Computed values

- amorphous Ga-Zn oxide (Ga:Zn = 5:1), Ga atom (bonded to 4 O; 3.85 Å from the defect) at an O vacancy (charge +2; the missing O was bonded to 3 Ga; nearest metals Ga at 1.7 Å, Ga at 2.4 Å, Ga at 2.7 Å, Ga at 2.9 Å and Ga at 3.2 Å): LAK on r²SCAN geometries (remark: such values missed their lab check; a learned potential made the glass) ⁷¹Ga quadrupolar coupling constant C_Q 25.4 MHz
- O₂Si≡Si• centre near the SiO2/Si(110) interface, 1.4 Å into the amorphous SiO2 from interface 1, total charge 0, reaction: Si-F + H2O → Si-OH + HF: r2SCAN meta-GGA (remark: one path at one site in one model; the products have a lower arrangement; not checked against measurements) final-state energy minus the summed energies of the separate neutral passivated site and gas-phase H2O molecule 0.67 eV
- non-crystalline In–Ga–Zn oxide with [In]:[Ga]:[Zn] = 3:2:1, O atom (bonded to 2 In and 1 Ga; 3.47 Å from the defect) at interstitial H (charge -1; as a hydroxyl; nearest metals In at 2.5 Å, In at 2.6 Å, Ga at 2.6 Å, In at 2.6 Å and In at 2.8 Å): r2SCAN meta-GGA (remark: not checked against measurements; a learned potential made the glass; it may ionize in a larger cell; metals trap two of the electrons, and in HSE06 such forms are almost never as stable as charge +1; without the cell's charged background, about 0.2 eV higher per unit of positive charge; with the core hole its sign may differ) initial-state O 1s binding energy relative to the average for oxygen in the defect-free film 0.10 eV, O 1s binding energy shift without final-state effects, relative to the same atom in the absence of the defect 0.02 eV
- adsorbate-free amorphous InGaZnO4, recoil ejection of O from the surface, O bonded to 2 Ga atoms of the slab and 0.38 Å lower than the highest atom, initial velocity along the outward normal, 1.16 nm² supercell, T = 0 K: r2SCAN meta-GGA (remark: a learned potential made the glass) mean O-Ga bond length between it and the substrate before the kick 1.83 Å, q(O) of the kicked atom (Bader partitioning, before recoil) -1.18 e, avg. Bader charge (bonded Ga neighbors, pre-kick) 1.85 e
- reaction of H3O⁺(aq) with the ZrO2 model cluster ZrF3-OZr(OH)3 that hydrolyzes the Zr–O bond, microsolvated by 3 additional H2O, c(etchant) = 1 mol/L, bond hydrolysis: ωB97M-V/SMD//B3LYP-D4 (remark: this method missed its lab check; the metal has fewer neighbors than in many solids, so may react far more easily than its film; the metal may hold too few waters; ωB97M-V's barriers on metals are below measured ones; forms with a further bridge, which can be much lower, were left out) ΔG‡ at 25 °C (maximum rise in G from the reactants or any prior minimum) 59.5 kJ/mol, base-10 logarithm of the per-bond Eyring rate in s⁻¹ at 25 °C and an etchant concentration of 1 mol L⁻¹ 2.4
- protolytic elimination of H2 from SiH(CH3)3 + CH3SH to form Si(CH3)3(SCH3) in the gas phase: ωB97X-D3(BJ) S(products) − S(reactants) at 298 K and 1 bar -36.1 J/(mol K), zero-point energy correction to the reaction enthalpy -12.5 kJ/mol
- titanium monosilicide [Pnma], La in solid solution, chemical potentials bounded by the elemental phases or spontaneous vacancy formation, competing compounds not considered: PBEsol on r²SCAN geometries (remark: the same calculation in r2SCAN missed its lab check; this route is in doubt) activation energy for Si-vacancy-mediated diffusion at equilibrium under Ti-rich conditions, referenced to the most stable site 2.25 eV, Q (V_Si mechanism, equilibrium, Si-rich, from the most stable site) 7.38 eV
- the gas-phase oxidative addition Ru(CO)4 + H2S → RuH(SH)(CO)4: PBE0-D3(BJ)//ωB97X-D3(BJ) (remark: the same calculation in ωB97M-V missed its lab check on activation energies) ΔH‡(298 K) relative to separated reactants on the singlet surface -33.2 kJ/mol
- Si4O5N2 on (001)-oriented Si, O vacancy with added H (charge -1; 2.1 Å into the amorphous Si4O5N2 from the interface; nearest its centre are Si at 0.6 Å, O at 1.5 Å and O at 1.5 Å) in a stack: PBEsol on HSE06 geometries (remark: atoms' shifts narrowly missed their lab check; one small model of the interface) initial-state Si 2p binding energy shift due to the defect, for a single atom 0.6 Å from the defect centre -0.72 eV, defect-induced O 1s BE shift without final-state effects (one atom 1.5 Å from the defect center, lower signed value of the 2 site types there) -0.31 eV, defect-induced O 1s core-level binding energy shift (initial-state approximation, single atom at 1.5 Å from the defect centre, higher-valued of 2 groups there) -0.25 eV, initial-state N 1s binding energy shift due to the defect, for a single atom 2.0 Å from the defect centre -0.39 eV, initial-state Si 2p binding energy shift due to the defect, for a single atom 3.0 Å from the defect centre -0.23 eV, initial-state Si 2p binding energy shift due to the defect, for a single atom 3.1 Å from the defect centre -0.28 eV
- non-crystalline In–Ga–Zn oxide with [In]:[Ga]:[Zn] = 5:1:6, O atom (bonded to 4 Zn; 2.87 Å from the defect) at interstitial H (charge -1; as a hydroxyl; nearest metals Ga at 2.4 Å, In at 2.5 Å, Ga at 2.5 Å, Zn at 2.6 Å and Zn at 2.6 Å): LAK on r²SCAN geometries (remark: such values missed their lab check; a learned potential made the glass; it may ionize in a larger cell; metals trap two of the electrons, and in HSE06 such forms are almost never as stable as charge +1; includes a lasting rearrangement of the glass) ¹⁷O C_Q 1.48 MHz
- a single Rh adatom at a B step (with a triangular microfacet), with Bi in every second site of its edge, of Rh(111): transition-state theory on RPBE with PBEsol's prefactor (remark: the same calculation in r2SCAN+rVV10 missed its lab check on barriers; the added element's arrangement is assumed) adatom jump rate per path on the terrace at 25 °C 2.8e+09 s⁻¹
- BiSbTe$_3$ [P2/m], Ir dopant on a Bi site, atomically ordered alloy: r²SCAN+rVV10 d_min(Ir–Te), q = 0 2.70 Å, distance of the Ir atom from the lattice site, charge 0 0.29 Å
- zinc-blende GaAs [F-43m], interstitial W, charge +3, spin 3/2, about Td symmetry, nucleus: As with 4 Ga at 2.37 to 2.47 Å, 5.06 Å from the atom with the most spin, mean of 4 alike: HSE06 hybrid DFT (remark: the isotropic part lacks core polarization; in a test radical the isotropic part was over 25% off the all-electron value) principal HFCC A(⁷⁵As), smallest in magnitude 6.71 MHz, ⁷⁵As principal hyperfine coupling constant of intermediate magnitude 6.71 MHz, ⁷⁵As hyperfine principal component A_zz (largest in magnitude) 13.3 MHz
- hafnium diboride [P6/mmm], Nb in solid solution, chemical potentials bounded by the elemental phases or spontaneous vacancy formation, competing compounds not considered: RPBE on r²SCAN geometries (remark: not checked against measurements; may not be converged with the cell's size; this route is in doubt) equilibrium activation energy for diffusion by the interstitial mechanism, relative to its most stable site (Hf-rich limit) 14.64 eV, equilibrium activation energy for diffusion by the interstitial mechanism, relative to its most stable site (B-rich limit) 17.57 eV
- (101)-oriented α-cristobalite SiO2 with a single-silanol surface concentration of 4.9 × 10¹⁴ cm⁻², surface O atom (bonded to H and Si, and to Hf of the adsorbate; level with the adsorbate-free surface's top heavy atom) beside the adsorbed product of the step O-Hf(NEt2)3* + H → O-Hf(NEt2)2* + HNEt2 (earlier: Hf(NEt2)4 binds at O-H and loses NEt2 as HNEt2), at a coverage of 0.61/nm²: r²SCAN ΔSCF on r²SCAN+rVV10 geometries (remark: its lab check passed, but had no case like this; the product may have lower forms) O 1s BE (vs. E_vac of the adsorbate-free surface, one-point calibration to experiment) 538.83 eV, ΔE_B(O 1s) relative to the substrate line 0.86 eV, initial-state term of ΔE_B(O 1s) relative to the substrate line 0.87 eV, final-state relaxation term in BE(O 1s) − BE(substrate O 1s) -0.01 eV
- fluorinated anatase TiO2(001), with 4.7 terminal F per nm², recoil ejection of O from the surface, kick along the outward normal to the O atom, which has 3 O-Ti bonds to the surface and lies 1.90 Å below the highest atom, 1.28 nm² cell at 0 K, one trajectory after a recoil of 13.44 eV: r²SCAN molecular dynamics local magnetic moment in the atomic spheres of the O at 48.29 fs 1.26 μB, local magnetic moment in the atomic spheres of the O at 65.35 fs 1.33 μB
- NiSi2 [Fm-3m], Cu migration by the interstitial mechanism: r2SCAN meta-GGA copper Bader net charge in the minimum-energy state 0.13 e, Cu magnetic moment in the lowest-energy configuration 0 μB, relaxation volume Ω_rel of the lowest-energy state 10.9 Å³, shortest Cu–Si interatomic distance in the most stable configuration 2.44 Å, shortest Cu–Ni interatomic distance in the most stable configuration 2.69 Å
- 2H-aluminum nitride, (V_Al + Si_Al) complex, charge +1, spin 3/2, about C1 symmetry, nucleus: N with 3 Al at 1.87 to 1.89 Å, 3.52 Å from the atom with the most spin, mean of 2 alike: PBEsol on HSE06 geometries (remark: the ground state is unsure) a_iso(¹⁴N) 6.62 MHz, ¹⁴N anisotropic hyperfine constant b (A∥ = a + 2b) 10.4 MHz, quadrupolar coupling constant C_Q for nitrogen-14 4.54 MHz, N↑ − N↓ in the atom's Voronoi cell 0.700 electrons
- MoO2Cl2 adsorbed on a free monolayer of MoSe2, coverage 0.66 per nm², intact: r²SCAN+rVV10 substrate deformation energy E_def,sub 0.00 eV, E_def(adsorbate) 0.01 eV, adsorbate-surface interaction energy relative to the deformed fragments -0.44 eV, E_c^nl contribution to E_ads -0.31 eV, change in vibrational zero-point energy (ZPE) due to adsorption 0.01 eV, maximum adsorbate vibrational wavenumber (harmonic approximation) 1029 cm^-1
- amorphous In-Ga-Zn oxide (In:Ga:Zn = 2:3:1), Ga atom (bonded to 6 O; 3.29 Å from the defect) at an O vacancy (charge +2; the missing O was bonded to 2 In and 2 Zn; nearest metals In at 1.8 Å, Zn at 2.0 Å, Zn at 2.3 Å, In at 3.0 Å and Ga at 3.3 Å): r2SCAN meta-GGA (remark: such values missed their lab check; a learned potential made the glass) ⁷¹Ga quadrupolar coupling constant C_Q -7.7 MHz, EFG tensor asymmetry 0.69
- molybdenum at the Σ3 (112)[1-10] symmetric tilt grain boundary in fcc iridium, areal solute density 1/0.72 nm⁻²: RPBE (remark: the same calculation in r2SCAN missed its lab check) energy change on moving the solute from a substitutional site in bulk Ir to the most stable segregation site 0.08 eV
- Ge(100)-(2×1) fully covered by SH–Ge–Ge–H dimers, all oriented the same way within the row, etch step (*Ge)2(*GeH)Ge(SH) + HBr(g) → (*Ge)2(*GeH)GeBr + H2S(g) (HBr replacing SH), at the Ge coordinated before reaction to one S (2.27 Å) and three Ge (2.45, 2.46, 2.51 Å), the 2.27 Å bond breaking, 1.28 nm² cell: HSE06-D3(BJ)//r²SCAN+rVV10 (remark: r2SCAN+rVV10 missed its lab check on barriers) intrinsic activation barrier (referenced to the adsorbed reactants) 0.69 eV, transition-state energy relative to the separated reactants 0.25 eV, reverse activation energy relative to the adsorbed products 0.89 eV
- 4H-SiC [P63mc], P on C's site next to vanadium (V, which isn't a vacancy) on Si's site, 4H polytype, charge 0, spin 1, on the quasi-cubic site of C and the quasi-cubic site of Si, about C3v symmetry, nucleus: V with 4 C at 1.99 to 2.47 Å and 1 P at 2.28 Å, part of the defect and with the most spin: PBEsol on HSE06 geometries (remark: not checked against measurements) eQV_zz/h (⁵¹V) -0.42 MHz
- antipolar orthorhombic (Pbca) HfO2 with Ce on 6.25% of the cation sites, clamped to the polar phase's (001) plane at +1% biaxial strain, in its own lowest orientation, one quasi-random Hf30Ce2O64 cell: r²SCAN+rVV10 average Bader charge of Ce 2.41 e, average Bader charge of Hf 2.73 e, average Bader charge of O -1.36 e